| crystal | symmetry | system | functional | remark | result | experimental value |
|---|---|---|---|---|---|---|
| Bi2Ge2S5 | P-3m1 | - | r²SCAN+rVV10 | - | volume 23.2 Å³/atom | - |
| melilite-type Y2Be2GeO7 | - | - | r2SCAN | without LO-TO splitting | top optical phonon 977 cm-1 | - |
| MgMn2Si4O12 | C2 | - | r²SCAN+U and HSE06 | - | elastic constant (C46) -11.0 GPa | - |
| silver tetrachloroaurate | C2/c | free holes | HSE06+SOC | - | Seebeck coefficient at 300 K (doping 1e+18 per cm³) 575 μV/K; Seebeck coefficient at 300 K (doping 1e+19 per cm³) 379 μV/K; Seebeck coefficient at 300 K (doping 1e+20 per cm³) 206 μV/K; Seebeck coefficient at 300 K (doping 1e+21 per cm³) 107 μV/K | - |
| tellurium(VI) oxide | P6_322 | at T = 600 K | r2SCAN | - | lattice thermal conductivity 20 W/(m K); isotopically pure lattice thermal conductivity 20 W/(m K); lattice thermal conductivity in 100 nm grains 12 W/(m K); lattice thermal diffusivity 5.7 mm²/s; isochoric heat capacity 3.43 MJ/(m³ K); heat capacity weighted anharmonic linewidth percent of frequency 1.6 | - |
| KPO2NH | R-3 | O 1s XPS peak, reference: IrO2, in space group 136 | r2SCAN | - | binding energy from the valence band top 528.95 eV; binding energy shift -1.05 eV; initial state part of the shift -3.97 eV; screening part of the shift 2.92 eV | - |
| La2HfO5 | Cmcm | at 600 K | r2SCAN | - | lattice thermal conductivity (a) 3.1 W/(m K); lattice thermal conductivity (b) 2.1 W/(m K); lattice thermal conductivity (c) 3.3 W/(m K) | - |
| Ba2CaB2S6 | C2/m | - | r2SCAN | - | isochoric specific heat at 298 K 0.435 J/(g K) | - |
| pyrochlore yttrium dititanate | - | - | r2SCAN | - | mean on site force constant (Y) 195 N/m; mean on site force constant (Ti) 286 N/m; mean on site force constant (O) 195 N/m | - |
| sodium perchlorate | Pnma | - | r2SCAN | has imaginary modes | electronic permittivity 2.20; refractive index 1.48; birefringence 0.021; reflectance below the gap 0.038; electronic polarisability 5.21 Å³ per formula unit; highest polar longitudinal frequency 1224 cm-1 | NaClO4 (Cmcm): refractive index = 1.46 (at 589 nm), size of the birefringence = 0.012 |
| KSn4(PO4)3 | R3c | - | r2SCAN | - | electron Frohlich coupling 3.55; electron polaron binding 197 meV; electron polaron mass 4.0 m_e; hole Frohlich coupling 5.09; hole polaron binding 288 meV; mean longitudinal polar phonon 53 meV | - |
| Zr2InC MAX phase | P6_3/mmc | - | r2SCAN | - | phonon energy below which half of the resistivity at 77 K lies 12 meV | - |
| Mg2ZnN2 | C2/m | at T = 300 K | r2SCAN | - | median free path (heat carriers) 87 nm; median speed (heat carriers) 3.8 km/s; median lifetime (heat carriers) 19 ps | - |
| BaCaAl4O8 | Imm2 | - | r2SCAN | - | energy of formation -3.34 eV/atom | - |
| AgTiWO6 | C2/c | - | r2SCAN | has imaginary modes; without LO-TO splitting | top optical phonon 797 cm-1 | - |
| MgFeScO4 | Imma | at T = 300 K | r²SCAN+U | - | lattice thermal conductivity (a) 23 W/(m K); lattice thermal conductivity (b) 27 W/(m K); lattice thermal conductivity (c) 23 W/(m K) | - |
| RhV3O9 | C2/c | - | r²SCAN+SOC | The undoped crystal's own electrons and holes change the coefficient by 10 μV/K or more up to 10¹⁹ per cm³ at 900 K, and the second set's often at heavier doping and lower temperature too. Those values, of which some even have their sign reversed, hang on the gap, and on giving electrons and holes the same relaxation time. r2SCAN usually makes a gap too narrow. HSE06 gives these bands a gap of 2.19 eV | undoped conductivity over relaxation time (best conducting, 600 K) 0.0012 ×10¹⁸ per Ω m s; undoped conductivity over relaxation time (best conducting, 900 K) 0.041 ×10¹⁸ per Ω m s; undoped conductivity over relaxation time (second, 600 K) 0.00070 ×10¹⁸ per Ω m s; undoped conductivity over relaxation time (second, 900 K) 0.023 ×10¹⁸ per Ω m s; undoped conductivity over relaxation time (third, 600 K) 0.00066 ×10¹⁸ per Ω m s; undoped conductivity over relaxation time (third, 900 K) 0.023 ×10¹⁸ per Ω m s | - |
| YAlO2S | P4mm | at T = 300 K | r2SCAN | - | lattice thermal conductivity 24 W/(m K); isotopically pure lattice thermal conductivity 24 W/(m K); lattice thermal conductivity in 100 nm grains 13 W/(m K); lattice thermal diffusivity 11 mm²/s; isochoric heat capacity 2.20 MJ/(m³ K); heat capacity weighted anharmonic linewidth percent of frequency 0.98 | - |
| Y3MnO7 | C222_1 | - | r²SCAN+U and HSE06 | - | largest longitudinal e 0.12 C/m²; largest longitudinal d 0.7 pC/N; largest shear d 2.1 pC/N; size of hydrostatic d 0.0 pC/N; largest longitudinal g 4.2 mV m/N; largest thickness coupling k2 0.0 % | - |
| MnThTe3 | Cmcm | at T = 300 K | r²SCAN+rVV10 | - | frequency below which heat is carried (50%) 39 cm-1; frequency below which heat is carried (90%) 102 cm-1 | - |
| SrLuCuS3 | Cmcm | holes | r²SCAN+SOC | - | Seebeck coefficient at 300 K (doping 1e+18 per cm³) 524 μV/K; Seebeck coefficient at 300 K (doping 1e+19 per cm³) 330 μV/K; Seebeck coefficient at 300 K (doping 1e+20 per cm³) 169 μV/K; Seebeck coefficient at 300 K (doping 1e+21 per cm³) 68 μV/K | - |
| CsTlBr4 | P212121 | - | r²SCAN+rVV10 | - | rms displacement at 298 K (Cs, a) 0.211 Å; rms displacement at 298 K (Cs, b) 0.210 Å; rms displacement at 298 K (Cs, c) 0.187 Å; rms displacement at 298 K (Tl, a) 0.175 Å; rms displacement at 298 K (Tl, b) 0.189 Å; rms displacement at 298 K (Tl, c) 0.172 Å | - |
| Cr(SeO3)F | P-1 | at T = 300 K | r²SCAN+U | - | lattice thermal conductivity (a) 8.6 W/(m K); lattice thermal conductivity (b) 9.0 W/(m K); lattice thermal conductivity (c) 9.3 W/(m K) | - |
| niobium(II) sulfide | P-6m2 | at T = 300 K | r2SCAN | metallic, and in good metals electrons carry most of the heat; the lattice part leaves out scattering by electrons, so may be too high | electronic thermal conductivity by Wiedemann Franz at 300 K 40 W/(m K); lattice thermal conductivity 28 W/(m K); isotopically pure lattice thermal conductivity 28 W/(m K); lattice thermal conductivity in 100 nm grains 15 W/(m K); lattice thermal diffusivity 12 mm²/s; isochoric heat capacity 2.33 MJ/(m³ K); heat capacity weighted anharmonic linewidth percent of frequency 0.65 | - |